* rhombohedral Ag₂CuAl₂ (space group R3m): EAM (force field) elastic stiffness constant C44 29.88 GPa, Poisson's ratio (Hill) 0.355, longitudinal acoustic velocity (polycrystalline average) 4.644 km/s, aggregate shear-wave velocity VS 2.201 km/s, θD from elastic constants 292.8 K
* tetragonal MoPtPdNi (space group P4mm): PET-OMat-S (machine-learned potential) elastic stiffness constant C44 108.3 GPa, Poisson's ratio (Hill) 0.324, longitudinal acoustic velocity (polycrystalline average) 4.914 km/s, aggregate shear-wave velocity VS 2.510 km/s, θD from elastic constants 345.3 K
* trigonal ordered Ba₀.₇₅Sr₀.₂₅Si₂ (space group P3̄m1): PET-MAD-S 1.6 (machine-learned potential) elastic stiffness constant C44 46.38 GPa, maximum phonon frequency at Γ (simulation cell) 408.2 cm⁻¹, formation energy referenced to the P3̄m1 phases of BaSi₂ and SrSi₂ 4.338 meV per atom, Poisson's ratio (Hill) 0.241, longitudinal acoustic velocity (polycrystalline average) 4.817 km/s, aggregate shear-wave velocity VS 2.815 km/s
* rhombohedral Co₅Pd₂Ni (space group R3m): EAM (force field) elastic stiffness constant C44 52.09 GPa, Poisson's ratio (Hill) 0.346